Calculated properties

[PBEsol] rhombohedral GaAl₆N₃P₄ (#160): calculated electronic gap between occupied and empty levels = 0.000 eV
[HSE06] monoclinic NbWMo₂C₂ (#4), (001) face, 18.2 Å thick film (remark: doubtful: it includes the strain energy of another functional's geometry): surface energy = 3.48 J m⁻²